Simulation summary

SnInTi6 in P-6m2, No. 187; HSE06; theoretical band gap E_g: 0.0 eV
MgPb2SSe2 in Imm2, No. 44, +1.5% uniaxial strain along [100]; HSE06; theoretical minimum vertical band gap: 1.710 eV
MoWTi2S2Se6 in Pmm2, No. 25, +2% biaxial strain in the (010) plane, other dimensions held; rVV10; lowest q = 0 optical phonon frequency ν_opt (minus sign if imaginary): 17.56 cm⁻¹
CdPd5 in Cmmm, No. 65; PBEsol (remark: without LO-TO splitting); ω_max(Γ): 213 cm⁻¹
Sn2GeSi2C in Cm, No. 8; PET-OMAD-S (machine-learned potential); mean atomic volume: 21 Å³/atom
GaAl2BP4 in R3m, on the lattice of GaAl2BAs4; HSE06; theoretical band gap E_g: 1.4 eV
Zn4HgSe4Te in Imm2, No. 44; r2SCAN+SOC (remark: doubtful: it includes the strain energy of another functional's geometry); formation energy from the elements: -0.7 eV per atom
Ga3InSb2As2 in Amm2, No. 38; HSE06; bulk modulus B_0: 57 GPa
wolframite indium tantalate in P2/c, No. 13; r2SCAN+D3(BJ)-ATM; theoretical band gap E_g: 4.3 eV
AlGaBP3 in P3m1, No. 156, at 8 GPa; B1WC; theoretical minimum vertical band gap: 2.308 eV
BaAuGe3 in I4mm; PBEsol; mean atomic volume: 22 Å³/atom
In2AlPd9 in Immm, No. 71; r2SCAN; largest In–ligand distance in the first coordination shell: 2.897 Å